[r2SCAN] DyYV2O8 (space group I-4), fixed YInV2O8 cell: magnetic moment per atom = 0.42 μB per atom
[r2SCAN] Sr4Cr2O7 (space group Cmce): magnetic moment per atom = 0.00 μB per atom